Calculated properties

formula; symmetry; case; functional; remark; net spin within the atom's Voronoi cell [electrons]
diamond cubic Si; No. 227; chromium at an interstitial site complexed with gold on a lattice site, charge -1, spin 2, about Cs symmetry, nucleus: Si with 4 Si at 2.36 Å, 6.08 Å from the atom with the most spin, mean of 2 alike; r2SCAN on HSE06 geometries; sensitive to the k-mesh; -0.020
4H-SiC; -; silicon-site beryllium, 4H polytype, charge -1, spin 1/2, on the hexagonal site of Si, about Cs symmetry, nucleus: Si with 4 C at 1.86 to 1.90 Å, 1.86 Å from the atom with the most spin; r2SCAN on HSE06 geometries; -; 0.002
ferroelectric orthorhombic HfO2; -; hafnium-site zirconium complexed with hafnium-site tantalum, charge -1, spin 1, about C1 symmetry, nucleus: Hf with 7 O at 2.05 to 2.22 Å, 3.46 Å from the atom with the most spin; DD-PBE0 on HSE06 geometries; the electron may be partly the host's own; 0.012
ordered Hf0.5Zr0.5O2; No. 7; hafnium-site scandium, polar orthorhombic phase, Hf and Zr in alternate (001) planes, charge 0, spin 1/2, about C1 symmetry, nucleus: Hf with 7 O at 2.03 to 2.25 Å, 2.25 Å from the atom with the most spin; r2SCAN on HSE06 geometries; a lower, rearranged state exists; -0.012